First-principles data

Y2PtSi (No. 38), (010) surface, 9.9 Å film
functional: r²SCAN+SOC
surface energy: 1.48 J/m²

CuInS2 (No. 160), (11-20) surface, 3.9 Å film
functional: PBEsol
electron affinity: 4.05 eV
experimental value: CuInS2 (chalcopyrite, I-42d): electron affinity 4.04 eV